Calculated properties

non-crystalline SiO2 carrying 4.1 OH per nm² of surface, C atom (in a molecule with no bond to the surface; bonded to 2 H, C and I) of intact adsorbed EtI, coverage = 0.69/nm2 / r2SCAN on r2SCAN+rVV10 geometries (remark: one small patch, and a learned potential made the glass; the surface is metastable, as it has a lower form) / Bader charge of C (ground state) -0.16 e / Bader charge of C (with the core hole, counting its charge) -1.09 e / adsorbate's gain of Bader electrons with the core hole (which overstates the charge transfer) 0.08
clean (-111)-oriented monoclinic HfO2 surface, C atom (bonded to 3 H and In, and to Hf of the surface) of intact adsorbed InMe3, coverage = 0.76/nm2 / r2SCAN on r2SCAN+rVV10 geometries / Bader charge of C (ground state) -0.53 e / Bader charge of C (with the core hole, counting its charge) -1.24 e / adsorbate's gain of Bader electrons with the core hole (which overstates the charge transfer) 0.18
pristine Ru(0001), C atom (bonded to 3 H and C) of intact adsorbed acetic acid, coverage = 0.99/nm2 / r2SCAN on r2SCAN+rVV10 geometries / Bader charge of C (ground state) 0.07 e